{"formula": "InSnCrCl₆ (indium tin chromium chloride)", "sg": "P3", "case": "+4.5% shear deformation between [11̄00] and [112̄0]", "xc": "r2SCAN+rVV10", "remark": "doubtful", "effective mass of electrons [m₀]": 1.73}
{"formula": "TiSn3O8", "sg": "Immm", "case": "-1% biaxial strain in the (001) plane", "xc": "HSE06", "effective mass of electrons [m₀]": 1.11}
{"formula": "C₁₂H₁₆CdN₂Se₈", "sg": "C2/m", "xc": "PBEsol+D3", "effective mass of electrons [m₀]": 1.30}
{"formula": "SrTaNO2", "sg": "Pmc21", "xc": "WC", "effective mass of electrons [m₀]": 0.61}
{"formula": "LiAgAl2Se4", "sg": "I-42m", "xc": "LDA", "effective mass of electrons [m₀]": 0.18}
{"formula": "CdSn₂O₃ (cadmium tin oxide)", "sg": "P4mm", "xc": "LDA", "remark": "doubtful: the gap is so narrow that the bands may be inverted", "effective mass of electrons [m₀]": 0.68}
{"formula": "CsNiIrCl₆ (cesium nickel iridium chloride)", "sg": "P312", "xc": "PBEsol+SOC", "remark": "doubtful", "effective mass of electrons [m₀]": 5.63}
{"formula": "C3ClN", "sg": "P21/m", "xc": "LDA", "effective mass of electrons [m₀]": 1.20}